Calculated properties

* CH2OH adsorbed on Ru(0001) with a precoverage of 5.9 CO nm⁻², surface cell area 1.02 nm²: optB88-vdW//rev-vdW-DF2 (remark: the same calculation in rev-vdW-DF2 missed its lab check on clean surfaces) formation energy referenced to gas-phase CH4, H2O and H2 0.70 eV, adsorption energy relative to that on the clean surface (positive = destabilized) -0.12 eV
* gas-phase protolysis WHCp2(OH) + H2O → WCp2(OH)2 + H2: transition-state theory with Eckart tunneling on PW6B95-D3(BJ)//ωB97X-D3(BJ) (remark: the same calculation in ωB97M-V missed its lab check on rates) log10 k at 100 °C (high-pressure limit, k in cm³ molecule⁻¹ s⁻¹) -40.0, log10 k at 200 °C (high-pressure limit, k in cm³ molecule⁻¹ s⁻¹) -34.3, log10 k at 300 °C (high-pressure limit, k in cm³ molecule⁻¹ s⁻¹) -30.5, log10 k at 400 °C (high-pressure limit, k in cm³ molecule⁻¹ s⁻¹) -27.8
* SnO2 in P42/mnm, rutile type, tensile loading in the [110] direction, transverse and shear stresses relaxed: DFT-r2SCAN (remark: past the first instability in r2SCAN) minimum eigenvalue of the acoustic tensor at 10% tensile strain 31.1 GPa, minimum eigenvalue of the acoustic tensor at 12.5% tensile strain 29.7 GPa
* amorphous In-Zn-O with In:Zn = 1:1, O atom (bonded to 1 In and 3 Zn at 1.99 to 2.26 Å), melt-quench model no. 6, without defects: r2SCAN with semicore states (remark: such values missed their lab check; a learned potential made the glass) oxygen-17 quadrupolar coupling C_Q 4.08 MHz
* SiO2 film on the Si(001) substrate in model 3, added B atom (bonded to 3 Si at 1.95 to 2.01 Å; 1.1 Å into the Si from the interface) at a Si dangling bond (backed by three Si, a centre of the Pb family) with B in place of the Si (charge -1; spin moment 1 μB; 1.1 Å into the Si from the interface) in a stack: r2SCAN ΔSCF on HSE06 geometries (remark: atoms' shifts narrowly missed their lab check; one small model of the interface; the mean of any spin-split line) Si-VBM-referenced B 1s binding energy Eb with single-line calibration to experiment 186.55 eV
* 4H-SiC, Pt-for-Si substitution, 4H, q = 0, S = 1, Si(h) site, approx. Cs symmetry: r2SCAN on HSE06 geometries (remark: the ground state is unsure) total net spin on carbon atoms 1.09 electrons, total net spin on platinum atoms 0.64 electrons, total net spin on silicon atoms 0.27 electrons
* GeSe in non-crystalline form, one He atom, most stable location in one simulation box, center-to-nearest-atom distance in undisturbed glass: 2.96 Å, shortest contact: He···Se 3.08 Å: r2SCAN on r2SCAN+rVV10 geometries (remark: not checked against measurements; a learned potential made the glass) insertion energy (from the gas phase, negative when bound) 0.11 eV
* substrate-free (10-11) slab of 6 cation planes cut from hexagonal La2O3 (space group P-3m1), indices based on a 3.9 × 3.9 × 6.1 Å unit cell, 2×1 supercell, coverage of 3 H2O per 55 Å² on each side: one-shot HSE06 on r2SCAN+rVV10 orbitals and geometries (remark: this method missed its lab check; sensitive to the arrangement of H; the k-mesh can miss a band edge) ionization energy from the bulk VBM averaged over both surfaces 6.08 eV